Calculated properties

Crystal & Space group & Theory & Bulk modulus K [GPa] \\
\hline
Ca$_{3}$YLu$_{2}$Co$_{6}$ & Cmmm & PET-OMat-S (machine-learned potential) & 43 \\